{"compound": "tetragonal Ag8O3S", "space_group": "P-42m", "method": "PBEsol", "remark": "doubtful: the gap is so narrow that the bands may be inverted", "hole conductivity effective mass (directional harmonic mean) [m0]": 0.433}
{"compound": "OsSeTe", "space_group": "Pmn21", "method": "PBE", "hole conductivity effective mass (directional harmonic mean) [m0]": 0.834}
{"compound": "monoclinic InGaAl8P10", "space_group": "Cm", "system": "fixed InGaAl8As10 cell", "method": "PBE+D3(BJ)", "hole conductivity effective mass (directional harmonic mean) [m0]": 0.299}
{"compound": "cubic CsRbTeI6", "space_group": "F-43m", "method": "LDA", "remark": "doubtful", "hole conductivity effective mass (directional harmonic mean) [m0]": 0.692}
{"compound": "ZnTe", "system": "biaxially strained by +1.2% in the (001) plane", "method": "r²SCAN", "hole conductivity effective mass (directional harmonic mean) [m0]": 0.225, "strain energy [meV/atom]": 1.711, "mean in-plane normal stress in the tension-positive convention [GPa]": 0.805, "observed": "unstrained ZnTe (F-43m): hole mass 0.6 m_e (300 K)"}
{"compound": "monoclinic Hf2ZrTiO8", "space_group": "Pm", "system": "biaxially strained by -2.4% in the (001) plane", "method": "PBEsol", "hole conductivity effective mass (directional harmonic mean) [m0]": 1.613, "strain energy [meV/atom]": 11.27, "mean in-plane normal stress in the tension-positive convention [GPa]": -6.963}
{"compound": "triclinic MgH4As2O8", "space_group": "P-1", "method": "PBE", "remark": "doubtful", "hole conductivity effective mass (directional harmonic mean) [m0]": 4.243}
{"compound": "tetragonal ordered Sn0.5Ge0.5S2", "space_group": "I-4", "system": "under uniaxial strain of +2.4% in the [100] direction", "method": "PBE", "remark": "doubtful", "hole conductivity effective mass (directional harmonic mean) [m0]": 0.630}